First-principles data

We ran r2SCAN+U+rVV10 on SrMnCl6 (space group C2/c) and found that its DOS effective mass md* of the conduction band is 1.5 m₀, its effective density of states for electrons at T = 300 K is 4.5e+19 cm^-3, its energy separation to the next conduction band of the same spin is 0.12 eV, its separation between the spin-up and spin-down conduction band minima is 1.84 eV, its mh* is 6.2 m₀ and its density-of-states mass md* for holes is 5.5 m₀.
When La10Bi8O27 (space group P1) is calculated with r2SCAN, the DOS effective mass md* of the conduction band is 4.6 m₀, the effective density of states for electrons at T = 300 K is 2.5e+20 cm^-3, the ΔE to next CB is 0.61 eV, the mh* is 2.3 m₀, the density-of-states mass md* for holes is 6.0 m₀ and the valence band effective density of states Nv at 300 K is 3.7e+20 cm^-3.
When Ra3Mo2O6N2 (space group R-3m) is calculated with r2SCAN, the DOS effective mass md* of the conduction band is 3.0 m₀, the effective density of states for electrons at T = 300 K is 1.3e+20 cm^-3, the ΔE to next CB is 0.32 eV, the mh* is 6.5 m₀, the density-of-states mass md* for holes is 16 m₀ and the valence band effective density of states Nv at 300 K is 1.6e+21 cm^-3.
When CaCr2F10 (space group C2) is calculated with r2SCAN+U, the DOS effective mass md* of the conduction band is 24 m₀, the effective density of states for electrons at T = 300 K is 2.9e+21 cm^-3, the energy separation to the next conduction band of the same spin is 1.38 eV, the density-of-states mass md* for holes is 30 m₀, the valence band effective density of states Nv at 300 K is 4e+21 cm^-3 and the E(VB) − E(VB−1) in the spin channel of the valence-band maximum is 0.20 eV.
When Rb3MnO3 (space group P21/c) is calculated with r2SCAN+U, the DOS effective mass md* of the conduction band is 2.0 m₀, the effective density of states for electrons at T = 300 K is 6.9e+19 cm^-3, the energy separation to the next conduction band of the same spin is 0.01 eV, the mh* is 29 m₀, the density-of-states mass md* for holes is 19 m₀ and the valence band effective density of states Nv at 300 K is 2.1e+21 cm^-3.
When Ba2H2Se (space group P-3m1) is calculated with r2SCAN+rVV10, the DOS effective mass md* of the conduction band is 1.5 m₀, the effective density of states for electrons at T = 300 K is 4.5e+19 cm^-3, the ΔE to next CB is 2.23 eV, the mh* is 0.77 m₀, the density-of-states mass md* for holes is 0.76 m₀ and the valence band effective density of states Nv at 300 K is 1.7e+19 cm^-3.
We ran r2SCAN on ordered Cs0.75K0.25F (space group Cmmm) and found that its DOS effective mass md* of the conduction band is 0.53 m₀, its effective density of states for electrons at T = 300 K is 9.7e+18 cm^-3, its ΔE to next CB is 0.19 eV, its mh* is 2.2 m₀, its density-of-states mass md* for holes is 8.7 m₀ and its valence band effective density of states Nv at 300 K is 6.4e+20 cm^-3.
When Cu3F8 (space group P21/c) is calculated with r2SCAN, the DOS effective mass md* of the conduction band is 6.7 m₀, the effective density of states for electrons at T = 300 K is 4.4e+20 cm^-3, the energy separation to the next conduction band of the same spin is 0.00 eV, the separation between the spin-up and spin-down conduction band minima is 1.30 eV, the mh* is 29 m₀ and the density-of-states mass md* for holes is 17 m₀.
We ran r2SCAN+U+rVV10 on Rb2WBr2Cl4 (space group I4/mmm) and found that its DOS effective mass md* of the conduction band is 3.0 m₀, its effective density of states for electrons at T = 300 K is 1.3e+20 cm^-3, its energy separation to the next conduction band of the same spin is 0.97 eV, its mh* is 7.3 m₀, its density-of-states mass md* for holes is 7.7 m₀ and its valence band effective density of states Nv at 300 K is 5.4e+20 cm^-3.
We ran r2SCAN+rVV10 on Ga2Se2S (space group I41md) and found that its DOS effective mass md* of the conduction band is 0.68 m₀, its effective density of states for electrons at T = 300 K is 1.4e+19 cm^-3, its ΔE to next CB is 0.15 eV, its mh* is 0.64 m₀, its density-of-states mass md* for holes is 1.7 m₀ and its valence band effective density of states Nv at 300 K is 5.8e+19 cm^-3.
We ran r2SCAN on rubidium hexafluorohafnate(IV) (space group P-3m1) and found that its DOS effective mass md* of the conduction band is 0.82 m₀, its effective density of states for electrons at T = 300 K is 1.9e+19 cm^-3, its ΔE to next CB is 0.25 eV, its mh* is 14 m₀, its density-of-states mass md* for holes is 30 m₀ and its valence band effective density of states Nv at 300 K is 4.1e+21 cm^-3.
When C14H15N3 (space group Cc) is calculated with r2SCAN+rVV10, the DOS effective mass md* of the conduction band is 8.1 m₀, the effective density of states for electrons at T = 300 K is 5.8e+20 cm^-3, the ΔE to next CB is 0.00 eV, the mh* is 16 m₀, the density-of-states mass md* for holes is 9.6 m₀ and the valence band effective density of states Nv at 300 K is 7.5e+20 cm^-3.
When Ba2VH6 (space group Fm-3m) is calculated with r2SCAN, the DOS effective mass md* of the conduction band is 1.6 m₀, the effective density of states for electrons at T = 300 K is 5.1e+19 cm^-3, the energy separation to the next conduction band of the same spin is 0.00 eV, the mh* is 10 m₀, the density-of-states mass md* for holes is 12 m₀ and the valence band effective density of states Nv at 300 K is 1.1e+21 cm^-3.
We ran r2SCAN+rVV10 on C26H19N3O6 (space group C2) and found that its DOS effective mass md* of the conduction band is 6.3 m₀, its effective density of states for electrons at T = 300 K is 4e+20 cm^-3, its ΔE to next CB is 1.21 eV, its mh* is 2.8 m₀, its density-of-states mass md* for holes is 4.1 m₀ and its valence band effective density of states Nv at 300 K is 2.1e+20 cm^-3.
When RbFe2Te3 (space group Cmcm) is calculated with r2SCAN+rVV10, the DOS effective mass md* of the conduction band is 4.7 m₀, the effective density of states for electrons at T = 300 K is 2.5e+20 cm^-3, the energy separation to the next conduction band of the same spin is 0.00 eV, the mh* is 0.88 m₀, the density-of-states mass md* for holes is 1.4 m₀ and the valence band effective density of states Nv at 300 K is 4.1e+19 cm^-3.
We ran r2SCAN+U on Rb2CoF6 (space group Fm-3m) and found that its DOS effective mass md* of the conduction band is 23 m₀, its effective density of states for electrons at T = 300 K is 2.7e+21 cm^-3, its energy separation to the next conduction band of the same spin is 1.07 eV, its separation between the spin-up and spin-down conduction band minima is 0.40 eV, its mh* is 35 m₀ and its density-of-states mass md* for holes is 25 m₀.
We ran r2SCAN+rVV10 on C6H3O2NCl2 (space group P-1) and found that its DOS effective mass md* of the conduction band is 7.0 m₀, its effective density of states for electrons at T = 300 K is 4.6e+20 cm^-3, its ΔE to next CB is 0.11 eV, its mh* is 6.1 m₀, its density-of-states mass md* for holes is 7.2 m₀ and its valence band effective density of states Nv at 300 K is 4.8e+20 cm^-3.
When CaYF5 (space group C2/c) is calculated with r2SCAN, the DOS effective mass md* of the conduction band is 2.3 m₀, the effective density of states for electrons at T = 300 K is 8.7e+19 cm^-3, the ΔE to next CB is 0.00 eV, the mh* is 3.7 m₀, the density-of-states mass md* for holes is 3.5 m₀ and the valence band effective density of states Nv at 300 K is 1.6e+20 cm^-3.
We ran r2SCAN on Ba10YBi9O30 (space group P-1) and found that its DOS effective mass md* of the conduction band is 1.6 m₀, its effective density of states for electrons at T = 300 K is 4.9e+19 cm^-3, its ΔE to next CB is 0.18 eV, its mh* is 0.84 m₀, its density-of-states mass md* for holes is 1.7 m₀ and its valence band effective density of states Nv at 300 K is 5.4e+19 cm^-3.
When FeSn2Te2F2 (space group P-4m2) is calculated with r2SCAN, the DOS effective mass md* of the conduction band is 0.77 m₀, the effective density of states for electrons at T = 300 K is 1.7e+19 cm^-3, the energy separation to the next conduction band of the same spin is 0.00 eV, the mh* is 3.0 m₀, the density-of-states mass md* for holes is 7.3 m₀ and the valence band effective density of states Nv at 300 K is 5e+20 cm^-3.
We ran r2SCAN+rVV10 on C20H22Ag2F12O4S4 (space group P-1) and found that its DOS effective mass md* of the conduction band is 20 m₀, its effective density of states for electrons at T = 300 K is 2.3e+21 cm^-3, its ΔE to next CB is 0.00 eV, its mh* is 18 m₀, its density-of-states mass md* for holes is 11 m₀ and its valence band effective density of states Nv at 300 K is 9.5e+20 cm^-3.
When LiRhO2 (space group Fd-3m) is calculated with r2SCAN, the DOS effective mass md* of the conduction band is 3.6 m₀, the effective density of states for electrons at T = 300 K is 1.7e+20 cm^-3, the ΔE to next CB is 0.00 eV, the mh* is 7.6 m₀, the density-of-states mass md* for holes is 17 m₀ and the valence band effective density of states Nv at 300 K is 1.8e+21 cm^-3.
We ran r2SCAN+rVV10 on ZnBeTe2 (space group R3m) and found that its DOS effective mass md* of the conduction band is 0.95 m₀, its effective density of states for electrons at T = 300 K is 2.3e+19 cm^-3, its ΔE to next CB is 0.21 eV, its mh* is 0.42 m₀, its density-of-states mass md* for holes is 1.0 m₀ and its valence band effective density of states Nv at 300 K is 2.7e+19 cm^-3.
We ran r2SCAN on barium magnesium orthosilicate (space group P63) and found that its DOS effective mass md* of the conduction band is 0.48 m₀, its effective density of states for electrons at T = 300 K is 8.3e+18 cm^-3, its ΔE to next CB is 1.20 eV, its mh* is 16 m₀, its density-of-states mass md* for holes is 18 m₀ and its valence band effective density of states Nv at 300 K is 1.9e+21 cm^-3.
We ran r2SCAN+U on PbZnCoF6 (space group P-31c) and found that its DOS effective mass md* of the conduction band is 3.4 m₀, its effective density of states for electrons at T = 300 K is 1.6e+20 cm^-3, its energy separation to the next conduction band of the same spin is 0.00 eV, its separation between the spin-up and spin-down conduction band minima is 0.21 eV, its mh* is 4.5 m₀ and its density-of-states mass md* for holes is 3.8 m₀.
We ran r2SCAN+rVV10 on Tl4CeY3S8 (space group R-3m) and found that its DOS effective mass md* of the conduction band is 1.1 m₀, its effective density of states for electrons at T = 300 K is 3e+19 cm^-3, its energy separation to the next conduction band of the same spin is 0.03 eV, its separation between the spin-up and spin-down conduction band minima is 0.02 eV, its density-of-states mass md* for holes is 15 m₀ and its valence band effective density of states Nv at 300 K is 1.5e+21 cm^-3.
When Rb2PbCdF6 (space group Fm-3m) is calculated with r2SCAN, the DOS effective mass md* of the conduction band is 1.8 m₀, the effective density of states for electrons at T = 300 K is 6e+19 cm^-3, the ΔE to next CB is 1.74 eV, the mh* is 0.92 m₀, the density-of-states mass md* for holes is 2.5 m₀ and the valence band effective density of states Nv at 300 K is 9.8e+19 cm^-3.
When ZnSc2GeO6 (space group R3) is calculated with r2SCAN, the DOS effective mass md* of the conduction band is 0.52 m₀, the effective density of states for electrons at T = 300 K is 9.5e+18 cm^-3, the ΔE to next CB is 1.33 eV, the mh* is 2.3 m₀, the density-of-states mass md* for holes is 3.1 m₀ and the valence band effective density of states Nv at 300 K is 1.4e+20 cm^-3.
When half-Heusler ZrPdPb is calculated with r2SCAN, the DOS effective mass md* of the conduction band is 1.5 m₀, the effective density of states for electrons at T = 300 K is 4.8e+19 cm^-3, the ΔE to next CB is 0.98 eV, the mh* is 0.69 m₀, the density-of-states mass md* for holes is 2.1 m₀ and the valence band effective density of states Nv at 300 K is 7.6e+19 cm^-3.
We ran r2SCAN+U on TiTaO4 (space group I41md) and found that its DOS effective mass md* of the conduction band is 3.1 m₀, its effective density of states for electrons at T = 300 K is 1.4e+20 cm^-3, its energy separation to the next conduction band of the same spin is 0.01 eV, its mh* is 4.8 m₀, its density-of-states mass md* for holes is 13 m₀ and its valence band effective density of states Nv at 300 K is 1.1e+21 cm^-3.
When Pr4(SeO3)2(SeO4)F6 (space group C2/c) is calculated with r2SCAN, the DOS effective mass md* of the conduction band is 3.4 m₀, the effective density of states for electrons at T = 300 K is 1.6e+20 cm^-3, the ΔE to next CB is 0.31 eV, the mh* is 4.7 m₀, the density-of-states mass md* for holes is 5.3 m₀ and the valence band effective density of states Nv at 300 K is 3e+20 cm^-3.
We ran r2SCAN+rVV10 on Tl5Ag3(P2S6)2 (space group C2/c) and found that its DOS effective mass md* of the conduction band is 1.6 m₀, its effective density of states for electrons at T = 300 K is 5e+19 cm^-3, its ΔE to next CB is 0.03 eV, its mh* is 1.7 m₀, its density-of-states mass md* for holes is 4.6 m₀ and its valence band effective density of states Nv at 300 K is 2.5e+20 cm^-3.